DFT results

* Li2NiTi4O4(PO4)4 (No. 2): r2SCAN+U shear modulus 66 GPa, Young's modulus 166 GPa
* Ti2WGa (No. 123): DFT-r2SCAN shear modulus 78 GPa, Young's modulus 202 GPa
* double perovskite LiLa2NbO6, no spin: r2SCAN+U shear modulus 56.9 GPa, Young's modulus 144 GPa
* Nb3AsTe3 (No. 176): DFT-r2SCAN shear modulus 48 GPa, Young's modulus 117 GPa
* tetragonal erbium orthophosphate: DFT-r2SCAN shear modulus 73 GPa, Young's modulus 191 GPa
* Heusler Cu2ZrIn: DFT-r2SCAN shear modulus 56 GPa, Young's modulus 148 GPa
* Mg2PdIn (No. 216): DFT-r2SCAN shear modulus 20.5 GPa, Young's modulus 56.6 GPa
* Ti2PdC (No. 194): DFT-r2SCAN shear modulus 62 GPa, Young's modulus 167 GPa
* Na2Zn2O3 (P43212): DFT-r2SCAN shear modulus 33 GPa, Young's modulus 87 GPa
* magnesium gallium sulfide (No. 164): r2SCAN+rVV10 shear modulus 25 GPa, Young's modulus 63 GPa
* rock-salt zirconium monocarbide (No. 225): DFT-r2SCAN shear modulus 172 GPa, Young's modulus 413 GPa; vs experimental value: shear modulus = 172 GPa (single crystal, 298 K), Young's modulus = 390 GPa (cubic, 300 to 700 K)
* InAsSe (No. 62): r2SCAN+rVV10 shear modulus 14 GPa, Young's modulus 35 GPa
* laitakarite (Bi4Se3): r2SCAN+D4 shear modulus 19 GPa, Young's modulus 47 GPa
* Ti3V2Mn3 (No. 71): DFT-r2SCAN shear modulus 71 GPa, Young's modulus 173 GPa
* GaBi2Te (No. 123): r2SCAN+rVV10 shear modulus 18 GPa, Young's modulus 48 GPa
* Ca4Ir6O19 (No. 197): DFT-r2SCAN shear modulus 35 GPa, Young's modulus 93 GPa
* Li6In3Sn (No. 11): DFT-r2SCAN shear modulus 23 GPa, Young's modulus 56 GPa
* beta-zirconium monosilicide: DFT-r2SCAN shear modulus 99 GPa, Young's modulus 243 GPa
* ThCu2Si2 (No. 139): DFT-r2SCAN shear modulus 79 GPa, Young's modulus 199 GPa
* BiCo2O6 (No. 162): r2SCAN+U shear modulus 86 GPa, Young's modulus 224 GPa
* ErIrGe2 (No. 71): DFT-r2SCAN shear modulus 58 GPa, Young's modulus 153 GPa
* MgTi3 (No. 194): DFT-r2SCAN shear modulus 36 GPa, Young's modulus 94 GPa
* Pr2MnZrO6 (No. 14): r2SCAN+U shear modulus 64 GPa, Young's modulus 169 GPa
* GaCrO3 (No. 15): r2SCAN+U shear modulus 81 GPa, Young's modulus 213 GPa